harmonic transition-state theory on RPBE//rev-vdW-DF2 run on the reaction OH* → H* + O* on Al/Ir-terminated IrAl(110) finished: log10 of the forward rate constant in s⁻¹ (200 °C) = 4.6, log10 of the forward rate constant in s⁻¹ (300 °C) = 6.1, log10 of the forward rate constant in s⁻¹ (400 °C) = 7.1, log10 of the backward rate constant in s⁻¹ (300 °C, per site at unit coverages) = 1.8
transition-state theory on optB88-vdW//r²SCAN+rVV10 run on clean (110) surface of molybdenum, reaction CHO2* → CHO* + O* at a full inhibitor layer of HCOOH (bound by HCOOH → CHO2* + ½ H2; 7.2 per nm²), 1.54 nm² cell (remark: r2SCAN+rVV10 missed its lab check on layers' densities and losses; with estimated vibrations) finished: log10 of the rate constant of the forward reaction in s⁻¹ (250 °C) = -2.7
r²SCAN run on amorphous In-Zn oxide (In:Zn = 1:5), O atom (bonded to 1 In and 3 Zn; 2.60 Å from the defect) at an O vacancy holding two H (charge +2; as one H on metal and a hydroxyl; the missing O was bonded to 3 In; nearest metals In at 2.1 Å, In at 2.2 Å, In at 2.9 Å, Zn at 3.5 Å and In at 3.6 Å) (remark: not checked against measurements; a learned potential made the glass; without the cell's charged background, about 0.2 eV higher per unit of positive charge; with the core hole its sign may differ) finished: initial-state O 1s binding-energy shift (relative to its element's mean in the defect-free film) = 0.24 eV, initial-state O 1s binding-energy shift (relative to the same atom without the defect) = -0.03 eV
r²SCAN with spin–orbit coupling + Boltzmann transport with a constant mean free path run on tetragonal hafnium germanide (Hf2Ge) (I4/mcm, no. 140), r2SCAN structure (remark: the same calculation in r2SCAN missed its lab check; so anisotropic that a polycrystal's value can lie far from the mean) finished: apparent carrier density from the size of the mean Hall coefficient at 295 K = 1.04 ×10²² cm⁻³, Hall mobility at 295 K per nm of mean free path = 3.11 cm²/(V s)